[r2SCAN meta-GGA] AgOs(PO4)2 in C2/m, #12: electron mass 4° off the a-axis = 8.2 m_e, electron mass parallel to the b-axis = 15 m_e, electron m* at 4° relative to the a–b plane normal = 35 m_e
[r2SCAN meta-GGA] Sr2BiGaO6 in P21/c, #14: electron mass parallel to the b-axis = 0.48 m_e, conduction-band effective mass normal to the (001) plane = 0.61 m_e, electron effective mass along the a axis = 0.72 m_e
[r2SCAN meta-GGA] PbAc2MgO6 in P21/c, #14: electron mass parallel to the b-axis = 0.47 m_e, electron m* at 4° relative to the a–b plane normal = 0.59 m_e, electron mass 4° off the a-axis = 0.62 m_e
[r2SCAN+rVV10] GeS in P63mc, #186: in-plane electron effective mass m*ab = 0.37 m_e, electron m* (∥ c) = 0.43 m_e
[r2SCAN+U] TaVO4 in P2/c, #13: electron mass parallel to the b-axis = 2.0 m_e, electron m* at 37° relative to the a–b plane normal = 7.6 m_e, electron mass 37° off the a-axis = 11 m_e
[r2SCAN+rVV10] RaBiO2Br in Cmcm, #63: electron m* (∥ c) = 0.46 m_e, electron effective mass along the a axis = 0.74 m_e, electron mass parallel to the b-axis = 1.3 m_e
[r2SCAN meta-GGA] HgScNpO6 in P312, #149: in-plane electron effective mass m*ab = 38 m_e, electron m* (∥ c) = 9.8 m_e
[r2SCAN+rVV10] Sr2YAlTe5 in Cmc21, #36: electron effective mass along the a axis = 0.22 m_e, electron m* (∥ c) = 0.64 m_e, electron mass parallel to the b-axis = 1.9 m_e
[r2SCAN meta-GGA] CsLi2Cd2F7 in Imm2, #44: electron effective mass along the a axis = 0.48 m_e, electron m* (∥ c) = 0.48 m_e, electron mass parallel to the b-axis = 0.59 m_e
[r2SCAN+U] WO(PO4) in Fddd: electron mass parallel to the b-axis = 0.75 m_e, electron effective mass along the a axis = 1.6 m_e, electron m* (∥ c) = 22 m_e
[r2SCAN meta-GGA] stannite-type Cu2HgGeS4: in-plane electron effective mass m*ab = 0.11 m_e, electron m* (∥ c) = 0.095 m_e
[r2SCAN meta-GGA] BaMnO2Se in Cmcm, #63: electron m* (∥ c) = 4.5 m_e, electron mass parallel to the b-axis = 6.9 m_e, electron effective mass along the a axis = 8.5 m_e
[r2SCAN+rVV10] KScSiSe4 in P21/m, #11: electron mass parallel to the b-axis = 0.66 m_e, electron mass 8° off the a-axis = 1.3 m_e, electron m* at 8° relative to the a–b plane normal = 12 m_e
[r2SCAN+rVV10] PtBr2Cl2 in Cmmm: electron m* (∥ c) = 0.45 m_e, electron mass parallel to the b-axis = 0.73 m_e, electron effective mass along the a axis = 0.76 m_e
[r2SCAN meta-GGA] Na2AlRh2O6 in C2/m, #12: electron mass parallel to the b-axis = 35 m_e
[r2SCAN meta-GGA] Zr2ON2 in P1: conduction-band effective mass at 6° from [011] = 0.67 m_e, conduction-band effective mass at 2° from [110] = 0.75 m_e, conduction-band effective mass at 6° from [101] = 0.82 m_e
[r2SCAN meta-GGA] LaTeO4F in C2/m, #12: electron mass parallel to the b-axis = 0.83 m_e, electron m* at 5° relative to the a–b plane normal = 0.99 m_e, electron mass 5° off the a-axis = 1.5 m_e
[r2SCAN+rVV10] Rb2CuAuBr2Cl4 in I4/mmm, #139: in-plane electron effective mass m*ab = 0.17 m_e
[r2SCAN+U+rVV10] CoPdCl4 in C2/c, #15: electron mass 7° off the a-axis = 0.90 m_e, electron mass parallel to the b-axis = 5.5 m_e, electron m* at 7° relative to the a–b plane normal = 7.6 m_e
[r2SCAN meta-GGA] BaBiO(BO3) in C2/m, #12: electron m* at 2° relative to the a–b plane normal = 0.47 m_e, electron mass parallel to the b-axis = 1.1 m_e, electron mass 2° off the a-axis = 1.6 m_e
[r2SCAN meta-GGA] podlesnoite (BaCa2(CO3)2F2): electron mass parallel to the b-axis = 1.1 m_e, electron m* (∥ c) = 1.3 m_e, electron effective mass along the a axis = 12 m_e
[r2SCAN+rVV10] SbAsTe3 in Pnma, #62: electron mass parallel to the b-axis = 0.088 m_e, electron effective mass along the a axis = 0.23 m_e, electron m* (∥ c) = 9.8 m_e
[r2SCAN meta-GGA] YTaPt2Sn2 in Pmn21, #31: electron m* (∥ c) = 0.64 m_e, electron effective mass along the a axis = 0.88 m_e, electron mass parallel to the b-axis = 1.4 m_e
[r2SCAN+rVV10] Ca2ZnBi2 in Cmc21, #36: electron effective mass along the a axis = 0.12 m_e, electron m* (∥ c) = 0.73 m_e, electron mass parallel to the b-axis = 0.98 m_e
[r2SCAN+rVV10] KPI4 in C2: electron mass 5° off the a-axis = 1.2 m_e, electron mass parallel to the b-axis = 1.5 m_e, electron m* at 5° relative to the a–b plane normal = 6.9 m_e
[r2SCAN+rVV10] Ba4SbAsCl2 in P2/m, #10: effective mass of electrons normal to the (100) plane = 0.44 m_e, electron mass parallel to the b-axis = 0.47 m_e, electron m* (∥ c) = 0.49 m_e
[r2SCAN+U+rVV10] RbLiCo2Br8 in P-1: electron effective mass along the a axis = 7.4 m_e, me* at 23° from the (010) plane normal = 34 m_e, conduction-band effective mass at 5° from [01−1] = 48 m_e
[r2SCAN+rVV10] CaDyCuTe3 in P21/m, #11: electron mass parallel to the b-axis = 0.24 m_e, electron effective mass along the a axis = 0.27 m_e, conduction-band effective mass normal to the (001) plane = 18 m_e
[r2SCAN+rVV10] CsHBrCl in Ima2, #46: electron effective mass along the a axis = 0.40 m_e, electron m* (∥ c) = 0.45 m_e, electron mass parallel to the b-axis = 0.46 m_e
[r2SCAN+rVV10] C4H8N2O6U in C2/c, #15: electron m* (∥ c) = 12 m_e
[r2SCAN+rVV10] Na2PmErTe4 in P2/m, #10: electron mass parallel to the b-axis = 0.39 m_e, electron mass 9° off the a-axis = 0.44 m_e, electron m* at 9° relative to the a–b plane normal = 0.67 m_e
[r2SCAN+U] CaMo2O4 in Pnma, #62: electron m* (∥ c) = 3.4 m_e, electron mass parallel to the b-axis = 4.0 m_e, electron effective mass along the a axis = 4.3 m_e